{"formula": "α-quartz SiO2", "sg": "P3221", "case": "F on O's site next to F on O's site, charge +1, spin 1/2, about C1 symmetry, nucleus: O with 2 Si at 1.60 to 1.63 Å, 1.6 Å from the atom with the most spin", "xc": "HSE06 hybrid DFT", "remark": "this charge is never the stable one", "principal ¹⁷O hyperfine value (smallest in size) [MHz]": -42.8, "principal ¹⁷O hyperfine value (middle in size) [MHz]": -43.4, "principal ¹⁷O hyperfine value (largest in size) [MHz]": -58.0, "core-polarization part of the isotropic ¹⁷O hyperfine coupling [MHz]": 2.84}
{"formula": "m-hafnium oxide", "case": "Si substitutional on Hf (SiHf), charge -1, spin 1/2, about C1 symmetry, nucleus: O with 1 Si at 1.67 Å and 2 Hf at 2.11 to 2.19 Å, 1.67 Å from the atom with the most spin", "xc": "HSE06 hybrid DFT", "principal ¹⁷O hyperfine value (smallest in size) [MHz]": -54.2, "principal ¹⁷O hyperfine value (middle in size) [MHz]": -55.6, "principal ¹⁷O hyperfine value (largest in size) [MHz]": -80.9, "core-polarization part of the isotropic ¹⁷O hyperfine coupling [MHz]": 5.42}
{"formula": "alpha-Al2O3", "sg": "R-3c", "case": "vacancy of Al, charge +2, spin 3/2, about C1 symmetry, nucleus: O with 4 Al at 1.88 to 2.04 Å, 5.12 Å from the atom with the most spin", "xc": "HSE06 hybrid DFT", "remark": "a lower, rearranged state exists; the state is in doubt", "principal ¹⁷O hyperfine value (smallest in size) [MHz]": 0.86, "principal ¹⁷O hyperfine value (middle in size) [MHz]": 0.91, "principal ¹⁷O hyperfine value (largest in size) [MHz]": -30.4, "core-polarization part of the isotropic ¹⁷O hyperfine coupling [MHz]": 8.68}